Calculated properties

1. Ru<sub>3</sub>Ni<sub>2</sub> [P-3m1]: DFT-PBEsol near-Fermi-level density of states (DOS, window half-width ≈ 0.2 eV) 1.292 states/eV per atom
2. CsLiTa<sub>2</sub>O<sub>6</sub> [R3m]: DFT-PBE calculated energy band gap 2.74 eV